DFT results

compound; case; functional; remark; result
Mo replacing Al at the Σ3 (112) symmetric tilt boundary about [1-10] in Cu3Au-type Al3Sc; most compressed Al substitutional site, solute coverage 1/1.64 nm⁻²; DFT (r2SCAN); not checked against measurements; solute segregation energy, referenced to a substitutional site in bulk Al3Sc (negative values favour segregation) -0.06 eV
Co substituting for Sc at the coincidence interface of Al3Sc(111) with Ru(0001); one solute atom per 0.87 nm², matched at 3:13 surface cells, rotated by 16.1°, Ru strained by 2.7% and 2.7%; DFT-PBEsol; "not checked against measurements; an idealized interface, with no sites tried inside the Ru"; E_seg at the most stable segregation site, relative to a substitutional site in bulk Al3Sc (negative if bound) -1.39 eV